First-principles data

chlorine replacing ruthenium at a Σ9 (221)/[11̄0] symmetrical tilt grain boundary in RuAl with the CsCl structure (solute coverage of 3.75 nm⁻²) was studied in PBEsol + Landauer transport (remark: the same calculation in r2SCAN missed its lab check on pure metals' clean boundaries; the solute changed the boundary's structure; may not be converged), where its excess specific resistance relative to the clean boundary equals 0.935 fΩ m², its AR equals 1.75 fΩ m², its mean electron reflectance equals 70.8 % and its G/A (Landauer) equals 0.4033 ×10¹⁵ S/m².
Zn at the symmetric tilt GB in hcp Ru with boundary plane (101̄3) and tilt axis [12̄10] (on Ru sites, solute coverage 4.5 atoms/nm²) was studied in PBEsol + Landauer transport (remark: the same calculation in r2SCAN missed its lab check on pure metals' clean boundaries; may not be converged), where its excess specific resistance relative to the clean boundary equals 0.243 fΩ m², its AR equals 0.563 fΩ m², its mean electron reflectance equals 49.6 % and its G/A (Landauer) equals 0.8820 ×10¹⁵ S/m².
Within LAK + Landauer transport, Al at the coherent twin boundary of a Σ3 (111)[11̄0] symmetric tilt bicrystal of fcc Rh (on Rh sites, solute coverage 5.33 atoms/nm²) (remark: the same calculation in r2SCAN missed its lab check on pure metals' clean boundaries; may not be converged) is found to have an excess specific resistance relative to the clean boundary of 0.333 fΩ m², an AR of 0.400 fΩ m², a mean electron reflectance of 47.2 % and a G/A (Landauer) of 1.179 ×10¹⁵ S/m².
chlorine at a Σ5 (001) twist boundary in body-centered cubic molybdenum (interstitial, 1.01 solute atoms/nm²) was studied in r²SCAN + Landauer transport (remark: this method missed its lab check on pure metals' clean boundaries; may not be converged), where its excess specific resistance relative to the clean boundary equals 0.080 fΩ m², its AR equals 1.20 fΩ m², its mean electron reflectance equals 59.7 % and its G/A (Landauer) equals 0.4977 ×10¹⁵ S/m².
Within PBEsol + Landauer transport, O at the Σ5(001) twist GB in fcc Cu (interstitial, 1.56 solute atoms/nm²) (remark: the same calculation in r2SCAN missed its lab check on pure metals' clean boundaries; may not be converged) is found to have an excess specific resistance relative to the clean boundary of 0.124 fΩ m², an AR of 0.285 fΩ m², a mean electron reflectance of 24.0 % and a G/A (Landauer) of 0.8432 ×10¹⁵ S/m².
Within PBEsol+SOC + Landauer transport, H-decorated Σ5 (210)[001] symmetric tilt GB in face-centred cubic Ir (interstitial, 6.05 solute atoms/nm²) (remark: the same calculation in r2SCAN missed its lab check on pure metals' clean boundaries) is found to have an excess specific resistance relative to the clean boundary of -0.014 fΩ m², an AR of 0.484 fΩ m², a mean electron reflectance of 48.7 % and a G/A (Landauer) of 1.005 ×10¹⁵ S/m².
Within r²SCAN + Landauer transport, interstitial N at the Σ3 (111)[11̄0] symmetric tilt grain boundary in CsCl-type NiAl (solute coverage of 1.76 nm⁻²) (remark: this method missed its lab check on pure metals' clean boundaries; may not be converged) is found to have an excess specific resistance relative to the clean boundary of 0.151 fΩ m², an AR of 0.851 fΩ m², a mean electron reflectance of 47.9 % and a G/A (Landauer) of 0.5630 ×10¹⁵ S/m².